Calculated properties

TaMo2Te2Se4 (P3m1) | r2SCAN+rVV10 | field gradient Vzz (Ta): -14.2 ×10²¹ V/m² | field gradient's asymmetry (Ta): 0.00 | quadrupole coupling size (Ta): 1087 MHz | highest NQR line (Ta): 233 MHz